| formula | space group | system | functional | remark | result |
|---|---|---|---|---|---|
| barium oxide Ba3O | Cmme | (110) slab, 12.0 Å thick | PBEsol | - | density of states within about 0.2 eV of the Fermi energy 1.219 states/eV per atom |
| Fe2P-type GePd2 | - | aluminum on the palladium site (Al_Pd) (4-fold site), x_Al = 8.33% | r2SCAN | - | density of states within about 0.4 eV of the Fermi energy 0.274 states/eV per atom |
| intermetallic YIr4Ga6 | - | (001)-cut slab, slab thickness of about 9 Å, indexed in the ordered cell, Ga atoms nearest the surface replaced with Cd | LDA | - | density of states within about 0.2 eV of the Fermi energy 0.642 states/eV per atom |
| calcium indium nitride Ca3InN3 | Cmcm | neutral nitrogen self-interstitial (N_i), 28-atom supercell | AM05 | - | total magnetic moment per cell 1 μ_B |
| cesium rubidium cadmium antimonide CsRbCd2Sb2 | P-3m1 | tin on the antimony site (Sn_Sb), on 1 of 8 sublattice sites | LDA | doubtful: the moment doesn't fit the electron count, so bands are partly filled on this k-mesh | total magnetic moment per cell 0.575 μ_B; maximum local spin moment 0.362 μ_B |
| Cu2SSe2Si | Cmc21 | indium on the silicon site (In_Si), on 1 of 6 sublattice sites | HSE06 | doubtful: it includes the strain energy of another functional's geometry | substitution energy E_sub 0.45 eV |
| intermetallic RhAg8 | I4/mmm | - | r2SCAN | - | density of states within about 0.4 eV of the Fermi energy 0.414 states/eV per atom |
| W4Ag | I4/m | Pd substituting for Ag, 1 in 5 | HSE06 | - | density of states within about 0.4 eV of the Fermi energy 0.601 states/eV per atom |